(100) Cd$_4$Se$_5$Sn surface (I4/mmm), 6.0 Å thick film; r2SCAN+rVV10; electron work function 4.64 eV
(001) Ca$_2$SrTe$_3$ surface (Immm), 6.8 Å thick film; HSE06 hybrid DFT; calculated direct band gap 1.494 eV
SrPt5 (P6/mmm), Ni substituting for Pt (6-fold site), 1 in 30; r2SCAN meta-GGA; mean density of states in a window of roughly ±0.4 eV centred on E$_F$ 0.680 states/eV per atom
Al$_3$Nb$_2$Pt (P6$_3$/mmc); GGA-PBEsol; min. optical phonon freq. at Γ (imag. as negative) 82.74 cm⁻¹